HgCd3STe3 (P3m1), on the lattice of HgZn3STe3
functional: HSE12
calculated direct band gap: 1.079 eV

Na₂RbRhCl₆ (#146)
functional: HSE06 hybrid DFT
softest optical mode frequency at q = 0 (negative if unstable): 54.70 1/cm

Cu₂CdSiS₄ (#121)
functional: DFT (PBEsol)
harmonic mean of the directional hole effective masses: 0.491 m_e
Hill shear modulus: 30.98 GPa
aggregate Young's modulus Y (VRH): 82.95 GPa
stiffness matrix element C11: 115.0 GPa
stiffness matrix element C12: 77.50 GPa
stiffness matrix element C13: 70.99 GPa

Al₄NPAs₂ (#111), -1% equibiaxial strain in (001)
functional: GFN1-xTB (tight binding)
strain energy: 1.212 meV atom⁻¹
average in-plane stress (tensile positive): -1.026 GPa

Fe₇Ni (#229)
functional: WC
average DOS within approximately ±0.2 eV of the Fermi level: 1.038 states/eV per atom
spin polarization P close to the Fermi level: -16.09 %
max. atomic spin moment ms: 2.534 μ_B

Cs3RbBr8 (Cm)
functional: r2SCAN meta-GGA
maximum zone-centre phonon frequency ω_max of the modelled cell: 208.9 1/cm
ΔH_mix relative to CsBr₂ (C2/m) and RbBr₂ (C2/m): 2.392 meV atom⁻¹

Al₂NP (#26), -1.5% axial strain in the [010] direction
functional: HSE06 hybrid DFT
calculated direct band gap: 1.699 eV

Ti₂RhC (#194)
functional: OFR2
calculated band-gap energy: 0.00 eV

VCu2Al (Fm-3m)
functional: DFT (PBEsol)
remark: without LO-TO splitting
highest phonon wavenumber at q = 0 (without LO–TO splitting): 293 1/cm

In2SnTe (I-42d)
functional: DFT (PBEsol)
remark: without LO-TO splitting
highest phonon wavenumber at q = 0 (without LO–TO splitting): 192 1/cm

Co₃Si (#221), +0.75% equibiaxial strain in (111)
functional: HSE06 hybrid DFT
calculated band-gap energy: 0.00 eV
measured: unstrained Co3Si (phase not stated): band gap = 0 eV (metallic, no gap)

NaYRuH₆ (#216)
functional: r2SCAN meta-GGA
a-axis lattice constant: 6.994 Å
density: 4.253 g/cm3
average nearest-neighbor distance ⟨dNN⟩: 1.869 Å

MgZn₄S₄Te (#1)
functional: r2SCAN meta-GGA
harmonic mean of the directional hole effective masses: 0.485 m_e
maximum zone-centre phonon frequency ω_max of the modelled cell: 355.2 1/cm
ΔH_mix relative to Zn₅S₄Te (I-4) and Mg₅S₄Te (I-4): 10.02 meV atom⁻¹

In₄LiI₅ (#166)
functional: DFT (PBEsol)
CBM effective mass: 0.33 m_e

Ti₂Se (#129), at the lattice parameters of Zr₂Se
functional: vdW-DF3-opt1
average DOS within approximately ±0.2 eV of the Fermi level: 0.658 states/eV per atom

Ca₄PCl₅ (#12), at the lattice parameters of Ca₄PBr₅
functional: DFT (PBEsol)
softest optical mode frequency at q = 0 (negative if unstable): 57.63 1/cm
orientationally averaged electronic relative permittivity εr,∞: 3.370
polarization-averaged long-wavelength refractive index: 1.836